Simulation summary

r2SCAN meta-GGA gives triclinic CsScH2As2O8 (space group P-1, triclinic) a hydrogenic donor binding energy of 164.51 meV, an orbit radius of a donor electron in the hydrogenic model of 5.6 angstrom and a static relative permittivity ε$_r$ screening a point charge of 8.8.
r2SCAN meta-GGA predicts that TlPtLa (space group P$\bar{6}$2m, #189) has a V/N of 24.6 Å³ per atom.
HSE06 hybrid DFT gives 2H-PbI$_2$ a theoretical band gap of 2.91 eV. When PbI2 (P-3m1) is measured, the band gap is 2.57 eV (hexagonal).
r2SCAN+rVV10 predicts that a (331)-oriented surface of PdRuCa$_2$ (space group Fm$\bar{3}$m, #225) has a surface formation energy of 0.97 J/m².
r2SCAN+rVV10 gives the point defect $\mathrm{In_{Sn}}$ in Sn$_2$TlBr$_5$ (space group I4/mcm, #140) a defect Huang-Rhys factor S of 71.7 and a spectral width of the emission at room temperature of 0.57 eV.
HSE06 hybrid DFT gives SbOCl (space group P4/nmm, #129) a theoretical min. direct gap of 3.66 eV.
r2SCAN+rVV10 gives Tl2SrXeS2 (space group R-3m) a ΔE$_f$ of -1.04 eV/atom.
HSE06+D3 predicts that InI$_3$O$_9$ (space group P6$_3$, #173) has a net spin moment of 0.00 μB per atom.